Within PET-OMat-S (machine-learned potential), Ti4V2Co5Ir (Cm, No. 8) is found to have a volume of 13.3 Å³ per atom.
Within r2SCAN, Mn2AuC (R-3m, No. 166) is found to have a volume of 12.2 Å³ per atom.
Cs2NiBr5 (I4mm, No. 107) was studied in PET-OMat-S (machine-learned potential), where its volume equals 39.6 Å³ per atom.
Within r2SCAN, Ca3PClIBr (Pmmm, No. 47) is found to have a volume of 29.8 Å³ per atom.